Calculated properties

Crystal; Space group; System; Theory; Result
tetragonal silver cadmium aluminum selenide (AgCd2AlSe4); I-42m, No. 121; (100) face, 15.0 Å slab; HISS; calculated E_g (direct) 2.241 eV
hexagonal intermetallic CaMg3Cu3; P6_3/m, No. 176; (0001) face, 6.3 Å slab; HSE03; calculated bandgap energy 0.00 eV